Crystal; System; Functional; Remark; Result
otherwise clean GaSb(110) surface; "reaction AsH3(g) + CH3* → AsH2* + CH4(g) (exchange with a surface group; the molecule's H atom bonds to the surface group's C atom, and the rest of the molecule stays on the surface) at a surface Ga atom, H on an adjacent Sb, 1.58 nm² surface cell"; rev-vdW-DF2//r²SCAN+rVV10; not checked against measurements; "E_a (relative to the adsorbed state) 1.05 eV; ΔE_TS with reactants at infinite separation as reference 0.54 eV; ΔE‡_rev (adsorbed products) 1.64 eV"
clean Mo(110) surface; F atom (bonded to Ta, and to 2 Mo of the surface) of intact adsorbed TaF5, adsorbed at a surface density of 0.89 × 10¹⁴ per cm²; RPBE ΔSCF on r²SCAN+rVV10 geometries; "not checked against measurements; partly dissociated, with a bond stretched by over 18%"; ΔE_B(F 1s) + Φ(adsorbate-free surface), relative to the average over 5 F bonded to Ta in gaseous TaF5 -4.04 eV
hexagonal La2O3; strontium atom occupying a lanthanum lattice site (Sr_La), total spin moment of 1 μB in the 0 charge state and 0 μB in the -1 charge state; HSE06; "the same atoms are lower as another defect; such energies were too low in their lab check"; vertical emission energy for radiative electron capture at charge state 0 3.69 eV
amorphous InGaO_x (In/Ga = 1/1); "H atom (neighbours Ga at 1.55 Å (which has 3 O), In at 1.95 Å (6 O); nearest O at 2.33 and 2.38 Å) at an O vacancy with one H 3.1 Å away (charge 0; as H on metal; the missing O was bonded to 1 In and 2 Ga; the metals nearest to the vacant site are Ga at 1.9 Å, Ga at 2.2 Å, In at 2.2 Å, Ga at 2.6 Å and Ga at 3.5 Å)"; HSE06 on r²SCAN geometries; "not checked against measurements; a learned potential made the glass; it may ionize in a larger cell; this form is never the stable one in HSE06"; "A_iso(¹H) 6.7 MHz; smallest-magnitude principal value of the ¹H hyperfine tensor 4.8 MHz; principal hyperfine parameter A_ii of ¹H (second largest in magnitude) 5.5 MHz; principal value of A(¹H) with the largest magnitude 9.9 MHz"